Crystal & Symmetry & Method & Mean atomic volume [Å3/atom] \\
\hline
Ti2MoAl3 & P2/m & r2SCAN & 15.6 \\